Calculations on the Cl_O defect in melt-quenched amorphous InGaZnO₄ (quench rate: 3 K/ps) (parent site O, CN = 4: Zn (1.98 Å), In (2.15, 2.17, 2.19 Å)) with DFT-HSE06 (remark: a learned potential made the glass; not checked against measurements; one site in one model) yield an energy change on filling the oxygen vacancy from ½Cl₂ (charge 0 before and +1 after, Fermi level at the conduction band edge, negative if favourable) of -1.86 eV and an energy change on filling the oxygen vacancy from ½Cl₂ (charge +2 before and +1 after, Fermi level at the conduction band edge, negative if favourable) of -1.26 eV.